trigonal AlZnPd₄Hf₂ [P3̄m1, no. 164] by DFT (r2SCAN) => ratio of absorption cross-section to particle volume for a small sphere suspended in water at wavelengths of 400 to 700 nm 16 μm²/μm³, ratio of absorption cross-section to particle volume for a small sphere suspended in water at wavelengths of 700 to 1350 nm 7.4 μm²/μm³
rhombohedral AgPd₈Sr₃ [R3m, no. 160] by DFT (r2SCAN) => ratio of absorption cross-section to particle volume for a small sphere suspended in water at wavelengths of 400 to 700 nm 22 μm²/μm³, ratio of absorption cross-section to particle volume for a small sphere suspended in water at wavelengths of 700 to 1350 nm 5.6 μm²/μm³
tetragonal InMg₄La₁₅ [P4/mmm, no. 123] by DFT (r2SCAN) => ratio of absorption cross-section to particle volume for a small sphere suspended in water at wavelengths of 400 to 700 nm 18 μm²/μm³, ratio of absorption cross-section to particle volume for a small sphere suspended in water at wavelengths of 700 to 1350 nm 3.6 μm²/μm³
VWCr [I4mm] by DFT (r2SCAN) => ratio of absorption cross-section to particle volume for a small sphere suspended in water at wavelengths of 400 to 700 nm 9.5 μm²/μm³, ratio of absorption cross-section to particle volume for a small sphere suspended in water at wavelengths of 700 to 1350 nm 4.1 μm²/μm³